DFT results

| formula | symmetry | case | method | remark | result | experimental value |
|---|---|---|---|---|---|---|
| YNiO3 | Pnma | - | PBEsol+DMFT | doubtful: the cell's symmetry or starting geometry may have kept it from a lower structure | long-time d-shell moment in the paramagnet (maximum over sites) 0.663 μB; maximum equal-time d-shell moment 1.381 μB | - |
| PbNbF6 | Fm-3m | - | BEEF-vdW | - | electronic density of states near the Fermi level (within about 0.4 eV) 1.027 states/eV per atom | - |
| rhombohedral Sc<sub>4</sub>Pd<sub>2</sub>NiZn | R-3m | neutral Pd vacancy (V<sub>Pd</sub>), 32-atom cell | SG4 | - | electronic density of states near the Fermi level (within about 0.4 eV) 0.782 states/eV per atom | - |
| orthorhombic copper gallium sulfide | Fdd2 | - | r2SCAN | doubtful: two programs disagree under PBEsol | mean nearest-neighbour (NN) distance of gallium for a coordination number of 4 2.294 angstrom | - |
| monoclinic Ta<sub>3</sub>V<sub>2</sub>C<sub>5</sub> | C2/m | (100) slab, 8.9 Å film | PBEsol | - | electronic density of states near the Fermi level (within about 0.2 eV) 0.382 states/eV per atom | - |
| monoclinic ZrTi<sub>7</sub>C<sub>4</sub> | Pm | neutral Ti vacancy (V<sub>Ti</sub>) (site 5 of 5), 36-atom cell, from the pure elements | LDA | doubtful: it includes the strain energy of another functional's geometry | formation enthalpy 4.94 eV | - |
| RhPdCuIn | F-43m | - | TASK | - | electronic density of states near the Fermi level (within about 0.4 eV) 0.267 states/eV per atom | - |
| hexagonal Co<sub>2</sub>Ni<sub>2</sub>InSb | P-6m2 | (11-20) slab, 8.5 Å film | PBEsol | not the ground state | electronic density of states near the Fermi level (within about 0.2 eV) 1.284 states/eV per atom; spin polarization around the Fermi energy -56.28 %; maximum site-projected spin moment 1.446 μB | - |
| TaPd2 | Immm | (010) surface, 9.6 Å film | HISS | - | vacuum work function 4.45 eV | - |
| trigonal RbFeO<sub>6</sub>I | P312 | (11-20) slab, 10.1 Å film | r2SCAN+rVV10 | doubtful: the run may have ended in a false, metastable or unconverged electronic or spin state | EA 6.07 eV | - |
| wurtz-stannite MgCu<sub>2</sub>SiS<sub>4</sub> | - | W on the Mg site (W<sub>Mg</sub>), 1 in 4 | HSE06 | - | computed largest spacing between adjacent energy levels near the Fermi level 1.109 eV; computed ε(lowest unoccupied) − ε(highest occupied) 1.109 eV; net spin magnetisation per cell 2 μB; maximum site-projected spin moment 1.043 μB | undoped MgCu2SiS4 (orthorhombic, Pmn21): band gap 3.2 eV |
| Pb7Se5Te2 | C2/m | neutral Se vacancy (site 3 of 3), 42-atom cell | HISS | - | computed largest spacing between adjacent energy levels near the Fermi level 0.685 eV; computed ε(lowest unoccupied) − ε(highest occupied) 0.685 eV | - |